DFT results

Crystal & Space group & Method & Result \\
\hline
RhSb2O6 & P42/mnm & r2SCAN meta-GGA & unscreened plasma energy of free electrons 2.62 eV; least unscreened plasma energy over polarisations 1.68 eV; sunlight absorbed by an opaque piece 72 %; daylight through a 10 nm film 70 %; width of hyperbolic range 0.00 eV; mean interband ε2 from 800 to 2500 nm 6.6 \\
Mo$_{2}$Er$_{2}$C$_{3}$ & C2/m, monoclinic & r2SCAN meta-GGA & plasma frequency 2.96 eV; rms Fermi velocity 4.87 ×10⁵ m/s; resistivity times mean free path 29.4 ×10⁻¹⁶ Ω m²; lowest plasma frequency 2.33 eV; highest plasma frequency 3.43 eV; resistivity times mean free path along best axis 22.6 ×10⁻¹⁶ Ω m² \\